{"compound": "slab model of the orthorhombic Pca21 Hf0.5Zr0.5O2 (101) surface (free-standing, 8 cation layers)", "system": "P ∥ c, alt. Hf/Zr planes, O swapped for 2 F on both sides, 3× per side per 37 Å²", "method": "one-shot HSE06 on r2SCAN+rVV10 orbitals and geometries", "remark": "not checked against measurements; the k-mesh can miss a band edge", "ionisation energy (polarization's positive face) [eV]": 9.61, "ionisation energy (polarization's negative face) [eV]": 10.57, "electron affinity (polarization's positive face) [eV]": 4.00, "electron affinity (polarization's negative face) [eV]": 4.95, "calculated band gap (counting any surface states) [eV]": 5.61}
{"compound": "m-HfO2 (111) slab in vacuum (P21/c, 2 cation layers)", "system": "exchange of one O for 2 F on both faces, 4 per face per 49 Å² cell", "method": "one-shot HSE06 on r2SCAN+rVV10 orbitals and geometries", "remark": "not checked against measurements; it may have no barrier to the lower form; only metastable; the k-mesh can miss a band edge", "ionisation energy (mean of both faces) [eV]": 11.17, "electron affinity (mean of both faces) [eV]": 4.30, "calculated band gap (counting any surface states) [eV]": 6.86}